DFT results

Q: What does r²SCAN give for monoclinic Bi1 Pd1 (P21/c)?
A: The formation energy per atom is -0.26 eV atom⁻¹.

Q: What does r²SCAN give for monoclinic RbGd(SO4)2·H2O (P21/c)?
A: The formation energy per atom is -2.01 eV atom⁻¹.

Task: estimate the r²SCAN result for monoclinic zirconium pyrophosphate (P21/c).
Answer: formation energy per atom -2.86 eV atom⁻¹

Q: What does r²SCAN give for Ca4RhAu (P4/mmm)?
A: The formation energy per atom is -0.45 eV atom⁻¹.

Q: What does r²SCAN+rVV10 give for monoclinic Mn1 Se3 Sn1 (P21/m)?
A: The formation energy per atom is -0.59 eV atom⁻¹.

Task: estimate the r²SCAN result for hexagonal Mg5 Pt1 (P-62m).
Answer: formation energy per atom -0.33 eV atom⁻¹

Task: estimate the r²SCAN+rVV10 result for monoclinic Ag1 Br4 Np1 (P2/m).
Answer: formation energy per atom -1.37 eV atom⁻¹

Task: estimate the r²SCAN+rVV10 result for trigonal Br6 Cs1 Th1 Tl1 (P-31c).
Answer: formation energy per atom -1.74 eV atom⁻¹

Task: estimate the r²SCAN+rVV10 result for triclinic C22H28MnN4O6 (P-1).
Answer: formation energy per atom -0.32 eV atom⁻¹

Q: What does r²SCAN+U give for monoclinic Ba2 Ce1 O6 Pu1 (P21/c)?
A: The formation energy per atom is -3.43 eV atom⁻¹.

Q: What does r²SCAN+rVV10 give for trigonal Li1 Se6 Zr3 (P-3m1)?
A: The formation energy per atom is -1.57 eV atom⁻¹.

Q: What does r²SCAN give for Zr10MoBi5 (I422)?
A: The formation energy per atom is -0.38 eV atom⁻¹.

Task: estimate the r²SCAN result for triclinic Mo6 Nb1 V2 (P-1).
Answer: formation energy per atom -0.07 eV atom⁻¹

Task: estimate the r²SCAN result for orthorhombic La1 Pu1 S3 (Pnma).
Answer: formation energy per atom -2.35 eV atom⁻¹

Q: What does r²SCAN give for Bi2(SO4)3 (P21/c)?
A: The formation energy per atom is -1.45 eV atom⁻¹.
Measurements on Bi2(SO4)3 (phase not stated) find a formation enthalpy of -2544.3 kJ/mol, or -1.5512 eV/atom (298 K).

Q: What does r²SCAN+rVV10 give for monoclinic Br6 In2 Zr1 (P21/c)?
A: The formation energy per atom is -1.24 eV atom⁻¹.

Task: estimate the r²SCAN result for Pd2AuSn2 (P3m1).
Answer: formation energy per atom -0.36 eV atom⁻¹

Q: What does r²SCAN+U give for monoclinic Mn1 O4 Pd1 (P21/c)?
A: The formation energy per atom is -1.17 eV atom⁻¹.

Q: What does r²SCAN+rVV10 give for orthorhombic Al1 B1 Cs2 S4 (Fddd)?
A: The formation energy per atom is -1.25 eV atom⁻¹.

Task: estimate the r²SCAN result for cubic Cu5 Y1 (F-43m).
Answer: formation energy per atom -0.17 eV atom⁻¹

Q: What does r²SCAN give for tetragonal Pd3 Pt12 W1 (P4/mmm)?
A: The formation energy per atom is -0.11 eV atom⁻¹.

Q: What does r²SCAN give for hexagonal Cu2 In3 Mg3 Rh1 (P-62m)?
A: The formation energy per atom is -0.19 eV atom⁻¹.

Task: estimate the r²SCAN result for tetragonal As3 Ir4 La2 Mn1 (P-4m2).
Answer: formation energy per atom -0.86 eV atom⁻¹

Q: What does r²SCAN give for tetragonal Ge4 In2 Ir4 La1 (I-42m)?
A: The formation energy per atom is -0.60 eV atom⁻¹.

Task: estimate the r²SCAN result for monoclinic As4 Co1 Ni2 (C2/m).
Answer: formation energy per atom -0.23 eV atom⁻¹

Task: estimate the r²SCAN+rVV10 result for monoclinic K2 Na2 Se4 Th1 (C2/m).
Answer: formation energy per atom -1.60 eV atom⁻¹

Q: What does r²SCAN+U give for orthorhombic Cr1 Li2 O4 Ti1 (Pnma)?
A: The formation energy per atom is -2.62 eV atom⁻¹.

Task: estimate the r²SCAN+rVV10 result for RbNaTcBr6 (P-31c).
Answer: formation energy per atom -1.15 eV atom⁻¹

Task: estimate the r²SCAN result for tetragonal Au1 Mg4 (I4/m).
Answer: formation energy per atom -0.26 eV atom⁻¹

Q: What does r²SCAN give for hexagonal Al1 Pd5 (P-62m)?
A: The formation energy per atom is -0.42 eV atom⁻¹.

Task: estimate the r²SCAN+rVV10 result for triclinic C16H8Br2F4N2 (P-1).
Answer: formation energy per atom -0.19 eV atom⁻¹

Q: What does r²SCAN+rVV10 give for monoclinic As1 Br1 Cd3 Cl2 (Pm)?
A: The formation energy per atom is -0.82 eV atom⁻¹.